{"formula": "tetragonal ZrNb₂Al", "sg": "P4/mmm, No. 123", "case": "neutral zirconium monovacancy (V(Zr)), 32-atom simulation cell, with respect to the elemental phases", "xc": "DFT-PBEsol", "formation energy E_f [eV]": 2.95}
{"formula": "La3Cu2Zn7", "sg": "C2/m", "case": "Ni substituting for Cu, 1 in 6", "xc": "HISS", "density of electronic states g(E) within roughly 0.4 eV on either side of the Fermi level [states/eV per atom]": 0.492}